Task: estimate the rev-vdW-DF2 result for an ordered monolayer of the phosphonic acid C11H25O4P (R-PO(OH)2 → RPO3H* + ½ H2, R = 11-hydroxyundecyl) on bare W(110) (4.04 molecules per nm², 2 per cell) (remark: this kind of calculation missed its lab check; such changes were mostly too negative).
Answer: ΔΦ -3.09 eV

Q: What does rev-vdW-DF2 give for an ordered monolayer of the carboxylic acid C9H18O2 (R-COOH → RCOO* + ½ H2, R = octyl) on clean Ru(0001) (areal density 5.29 nm⁻², 1-molecule supercell) (remark: this kind of calculation missed its lab check; such changes were mostly too negative)?
A: The ΔΦ is -1.84 eV.

Task: estimate the r2SCAN+rVV10 on rev-vdW-DF2 geometries result for an ordered monolayer of the alcohol C8H18O (R-OH → RO* + H*, R = octyl, H* on a surface anion) on pristine (1̄11) facet of monoclinic-phase HfO₂ (areal density 4.58 nm⁻², 2-molecule supercell) (remark: this kind of calculation missed its lab check; such changes were mostly too negative; protons moved, so the layer isn't quite the equation's product).
Answer: coating-induced work function change Δφ from the vacuum level shift under flat-band conditions -1.46 eV

Q: What does rev-vdW-DF2 give for an ordered monolayer of the alcohol C4H10O (R-OH → RO* + ½ H2, R = butyl) on clean Co(0001) (areal density 4.76 nm⁻², 1-molecule supercell) (remark: this kind of calculation missed its lab check; such changes were mostly too negative)?
A: The ΔΦ is -2.09 eV.